Q: What does r²SCAN give for nitrogen incorporated in place of oxygen in the amorphous Ga₂O₃ network (O site, originally CN = 3 with r(O–Ga) = 1.83, 1.93, 1.95 Å) (remark: a learned potential made the glass; not checked against measurements, and a related check on crystals missed; a single hole may be bound too weakly; one site in one model)?
A: The effective correlation energy U is -0.18 eV.

Q: What does HISS give for a peroxo species hosting self-trapped holes (charge state +2) in reduced-density a-InGaZnO₄ (5.53 g/cm³) (residing within a few Å of an O atom with states at the top of the valence band, original first shell: 1 Ga at 1.83 Å, 2 Zn at 1.90 and 1.91 Å) (remark: a learned potential made the glass; not checked against measurements, and a related check on crystals missed; a single hole may be bound too weakly; one site in one model)?
A: The effective correlation energy U is -0.57 eV.